## Zr2PdSb3 (P-4m2), (101) surface, ending in half a plane of Sb over Sb and Pd and, on the other side, ending in half a plane of Sb over Sb and Zr
DFT-r2SCAN results
surface energy averaged over both terminations: 1.15 J/m^2
azimuthally averaged mean surface stress (tensile > 0): 1.2 N/m